Computed values

crystal  system  theory  remark  result
Ruddlesden–Popper (RP) compound Sr5Ti4O13  (001) film at +0.5% biaxial strain, space group Ccc2  r2SCAN+rVV10  not checked against measurements; its symmetry isn't settled  effective coordination number (ECoN) of Ti 6; Δr_max(Ti) from the ideal site 0.06 Å; Δr_max(O) from the ideal site 0.06 Å
PbTiO3 perovskite  (001) film at +1% biaxial strain, space group Amm2  r2SCAN+rVV10  not checked against measurements  effective coordination number (ECoN) of Ti 4.9; Δr_max(Ti) from the ideal site 0.28 Å; Δr_max(O) from the ideal site 0.03 Å
Ti:ZrO2 in the antipolar Pbca phase, 6.25 cation% Ti  clamped to the polar phase's (111) plane at 0% biaxial strain, in its own lowest orientation, one quasi-random Zr30Ti2O64 cell  r2SCAN+rVV10  -  Ti effective coordination number 6.4; mean bond distance of Ti to its bonded neighbours 2.046 Å; Zr effective coordination number 6.8; mean bond distance of Zr to its bonded neighbours 2.150 Å; O effective coordination number 3.4; mean bond distance of O to its bonded neighbours 2.139 Å
rutile TiO2 with 2 Ti replaced by La and 1 by Mo in a supercell of 8 formula units  lowest arrangement found, stress-free, space group P1  r2SCAN+rVV10  not checked against measurements; the rutile cell is partly reconstructed  effective coordination number (ECoN) of Ti 4.5; Δr_max(Ti) from the ideal site 0.77 Å; average Mo–ligand bond length 1.880 Å; minimum bond length around Mo 1.750 Å; effective coordination number (ECoN) of Mo 5.2; Δr_max(Mo) from the ideal site 0.23 Å
tetragonal polymorph of Hf0.5Zr0.5O2 (P42/nmc) with titanium replacing 12.5% of the host cations  clamped to the polar phase's (001) plane at +2% biaxial strain, in its own lowest orientation, one quasi-random Hf14Zr14Ti4O64 cell  r2SCAN+rVV10  the tetragonal cell is distorted, and is tetragonal only on average  Ti effective coordination number 4.7; mean bond distance of Ti to its bonded neighbours 1.910 Å; Hf effective coordination number 6.1; mean bond distance of Hf to its bonded neighbours 2.110 Å; Zr effective coordination number 6.3; mean bond distance of Zr to its bonded neighbours 2.140 Å
SrTiO3 perovskite  (001) film clamped to the lattice of LaNiO3, space group I4cm  r2SCAN+rVV10  not checked against measurements  effective coordination number (ECoN) of Ti 5.7; Δr_max(Ti) from the ideal site 0.12 Å; Δr_max(O) from the ideal site 0.24 Å
Ti-doped polar orthorhombic HfO2 (Pca2₁) with Ti on 6.25% of cation sites  (001) film at 0% biaxial strain, one quasi-random Hf30Ti2O64 cell  r2SCAN+rVV10  -  Ti effective coordination number 6.0; mean bond distance of Ti to its bonded neighbours 2.021 Å; Hf effective coordination number 6.8; mean bond distance of Hf to its bonded neighbours 2.129 Å; O effective coordination number 3.4; mean bond distance of O to its bonded neighbours 2.120 Å
Ti-doped monoclinic Hf0.5Zr0.5O2 (P21/c) with 6.25% of cation sites substituted  clamped to the polar phase's (001) plane at +3% biaxial strain, in its own lowest orientation, one quasi-random Hf15Zr15Ti2O64 cell  r2SCAN+rVV10  -  Ti effective coordination number 5.3; mean bond distance of Ti to its bonded neighbours 1.991 Å; Hf effective coordination number 6.7; mean bond distance of Hf to its bonded neighbours 2.130 Å; Zr effective coordination number 6.6; mean bond distance of Zr to its bonded neighbours 2.140 Å
8-formula-unit anatase TiO2 cell containing 2 substitutional Sc_Ti and 2 interstitial Li_i  lowest arrangement found, stress-free, space group P-1  r2SCAN+rVV10  not checked against measurements; functionals give different space groups  effective coordination number (ECoN) of Ti 5.6; Δr_max(Ti) from the ideal site 0.10 Å; Δr_max(O) from the ideal site 0.26 Å; average Li–ligand bond length 1.951 Å; minimum bond length around Li 1.920 Å; effective coordination number (ECoN) of Li 4.5
rutile TiO2 with 2 Ga for Ti and 1 O vacancy in 8 formula units  lowest arrangement found, (101) film clamped to the lattice of SnO2, space group P1  r2SCAN+rVV10  not checked against measurements; for one orientation of the dopants  effective coordination number (ECoN) of Ti 5.2; Δr_max(Ti) from the ideal site 0.34 Å; Δr_max(O) from the ideal site 0.25 Å